DFT results

PET-MAD-S 1.6+D3(BJ) (machine-learned potential) predicts that ordered Hg0.5Zn0.5Te in No. 160 has an energy measured from that of the P3m1 ordering with an unlike-pair fraction of 33% of -0.799 meV atom⁻¹.
LDA predicts that Ga2AlN3 in P63mc has an energy measured from that of the P3m1 ordering with an unlike-pair fraction of 33% of 0.037 meV atom⁻¹.